Computed values

r2SCAN+rVV10 with HSE06 band edges gives Ru_i in monoclinic BiSbTe3 (space group P2/m) (atomically ordered alloy) (remark: a lower state may be missing; a charge may not be stable; this method missed its lab check) a lowest stable charge of -2 e.
DD-RSH-CAM predicts that Ir_B in monoclinic Al7BN8 (space group Cm) (atomically ordered alloy) (remark: a charge may not be stable; the carriers may be the host's own) has a lowest stable charge of -4 e.
HSE06 gives Ag_Mo in 2H-molybdenum(IV) selenide (remark: a charge may not be stable) a lowest stable charge of -2 e.
r2SCAN with HSE06 band edges predicts that Ni_i in tetragonal ordered In0.5Al0.5P (space group P-4m2) (remark: a lower state may be missing; a further charge may be stable) has a lowest stable charge of 0.00 e.